DFT results

According to DFT-PBEsol, vanadium at the Zn position (site 1 of 3) in Cd<sub>3</sub>HgZn<sub>3</sub>Te<sub>7</sub> (R3m, No. 160) (site fraction 1/9) has a ΔE<sub>sub</sub> of 1.59 eV.
According to PET-OMAD-S (machine-learned potential), Si at the Ga position (SiGa) (site 1 of 2) in ordered Ga<sub>0.75</sub>Al<sub>0.25</sub>P (C222<sub>1</sub>, No. 20) (site fraction 1/12) has a ΔE<sub>sub</sub> of 0.36 eV.
According to DFT-PBEsol, Cd at the Zn position (CdZn) in Au<sub>3</sub>Zn (P-6m2, No. 187) (site fraction 1/9) has a ΔE<sub>sub</sub> of 0.33 eV.
According to PET-OMat-S (machine-learned potential), Sb at the S position (SbS) (site 3 of 3) in W<sub>3</sub>MoS<sub>3</sub>Te<sub>5</sub> (P1, No. 1) (site fraction 1/6) (remark: doubtful: it includes the strain energy of another functional's geometry) has a ΔE<sub>sub</sub> of 1.94 eV.
According to DFT-r2SCAN, W at the Ti position (WTi) in Ti<sub>4</sub>Co<sub>7</sub>Ge<sub>6</sub> (Im-3m, No. 229) (site fraction 1/8) (remark: doubtful: the cells may be in different spin or electronic states, so their differences needn't come from the stated change) has a ΔE<sub>sub</sub> of 2.42 eV.
At the r2SCAN-L level, S at the B position (SB) in Mg<sub>2</sub>B (C2/m, No. 12) (site fraction 1/18) (remark: doubtful: it includes the strain energy of another functional's geometry) shows a ΔE<sub>sub</sub> of 1.00 eV.
According to optPBE-vdW, Ni at the Fe position (NiFe) in D019 Fe<sub>3</sub>Ga (P6<sub>3</sub>/mmc, No. 194) (site fraction 1/18) (remark: doubtful: it includes the strain energy of another functional's geometry) has a ΔE<sub>sub</sub> of -0.13 eV.
According to DFT-r2SCAN, vanadium at the Al position in B2 NiAl (site fraction 1/16) has a ΔE<sub>sub</sub> of 1.25 eV.
At the DFT-HSE06 level, I at the Te position (ITe) in Cs<sub>2</sub>NaLiTe<sub>2</sub> (P-4m2, No. 115) (site fraction 1/8) shows a ΔE<sub>sub</sub> of 1.24 eV.
At the DFT (LDA) level, Pb at the Cu position (PbCu) in Cu<sub>2</sub>GaAlTe<sub>4</sub> (I-42m, No. 121) (site fraction 1/8) (remark: doubtful: it includes the strain energy of another functional's geometry) shows a ΔE<sub>sub</sub> of 1.42 eV.
At the r2SCAN+D3(BJ) level, O substituting for N (site 2 of 3) in YWN3 (Pm) (1 in 21) (remark: doubtful: it includes the strain energy of another functional's geometry) shows a ΔE<sub>sub</sub> of -2.57 eV.
At the DFT-r2SCAN level, Ca at the Mg position (CaMg) (site 3 of 3) in Mg<sub>9</sub>In<sub>4</sub> (I4/m, No. 87) (site fraction 1/27) shows a ΔE<sub>sub</sub> of -0.30 eV.
According to PET-MAD-S 1.6 (machine-learned potential), Si at the Ge position (SiGe) in CdZnGeO<sub>4</sub> (I2<sub>1</sub>2<sub>1</sub>2<sub>1</sub>, No. 24) (site fraction 1/4) has a ΔE<sub>sub</sub> of -3.53 eV.
According to DFT-r2SCAN, Ca at the Ba position (CaBa) (site 2 of 2) in Ba<sub>3</sub>ScNb<sub>2</sub>O<sub>9</sub> (P-3m1, No. 164) (site fraction 1/6) (remark: doubtful: it includes the strain energy of another functional's geometry) has a ΔE<sub>sub</sub> of 0.75 eV.
According to DFT-r2SCAN, Pt at the Ru position (PtRu) in RuNi<sub>3</sub>Al<sub>4</sub> (Cmmm, No. 65) (site fraction 1/4) has a ΔE<sub>sub</sub> of -0.38 eV.
According to r2SCAN-L, Mn at the Cu position (MnCu) in Ta<sub>4</sub>CuGa (I422, No. 97) (site fraction 1/4) (remark: doubtful: it includes the strain energy of another functional's geometry) has a ΔE<sub>sub</sub> of 0.01 eV.